DFT results

According to DFT-PBEsol, CdAlS2F (space group P4/mmm) has a bulk modulus B of 99 GPa.
According to DFT-PBE, MoCSi (space group I4mm) (+0.8% biaxial strain in the (001) plane) has a V/N of 12.3 A^3/atom.